At the r2SCAN+U level, monoclinic Na2CaNpO4 in P2/m, #10 shows a nearest neighbours (Np–O) of 2.19 Å, a nearest neighbours (Ca–O) of 2.36 Å and a nearest neighbours (Na–O) of 2.44 Å.

At the r2SCAN level, CaIrZnGa in C2/m shows a quadrupole coupling size (Zn) of 25.8 MHz, a highest NQR line (Zn) of 7.42 MHz, a field gradient Vzz (Ga) of -4.88 ×10²¹ V/m², a field gradient's asymmetry (Ga) of 0.58, a quadrupole coupling size (Ga) of 20.2 MHz and a highest NQR line (Ga) of 10.6 MHz.

At the r2SCAN level, hexagonal Sc4SnC2Te in P-6m2, #187 shows an electrons per atom (filled shells, Sc 3d) of 1.7, an electrons per atom (filled shells, Sn 5s) of 1.6, a band centre from the Fermi level (filled shells, Sn 5s) of -7.02 eV, an electrons per atom (filled shells, Sn 5p) of 2.9, a band centre from the Fermi level (filled shells, Sn 5p) of -2.17 eV and an electrons per atom (filled shells, C 2p) of 3.5.

According to r2SCAN, cubic Mg3Ni2Si in Fd-3m, #227 has a states at the Fermi level per eV per atom of its element (Ni 3d) of 0.52 and a states at the Fermi level per eV per atom of its element (Si 3p) of 0.48.

At the r2SCAN level, tetragonal BaZn12 in I4/mmm, #139 shows an elastic constant (C11) of 140 GPa, an elastic constant (C12) of 14.7 GPa, an elastic constant (C13) of 48.3 GPa, an elastic constant (C33) of 101 GPa, an elastic constant (C44) of 32.3 GPa and an elastic constant (C66) of 42.3 GPa.

At the r2SCAN+rVV10 level, hexagonal SrAgSb in P63/mmc, #194 shows a mean Bader basin volume (Sr) of 20.1 Å³, a mean Bader basin volume (Ag) of 25.8 Å³ and a mean Bader basin volume (Sb) of 38.2 Å³.

According to r2SCAN, orthorhombic NiRuSi in Pnma, #62 has a volume of 12 Å³/atom.

At the r2SCAN level, Ni2RuZnN in P4/mmm shows a formation energy of -0.1 eV/atom.